Crystal	Symmetry	Functional	Result
Pd3Sb2Sn	P21/m	DFT (r2SCAN)	states at Fermi level with spin-orbit coupling 0.44 per eV per atom
Ta4Nb4Ru	I4/mmm	DFT (r2SCAN)	states at Fermi level with spin-orbit coupling 1.01 per eV per atom; cohesive energy with spin-orbit coupling 7.01 eV/atom
K3NiNp2O9	P-3m1	r2SCAN+U	states at Fermi level with spin-orbit coupling 0.74 per eV per atom
Au6Cu3Ga2	P-1	DFT (r2SCAN)	states at Fermi level with spin-orbit coupling 0.28 per eV per atom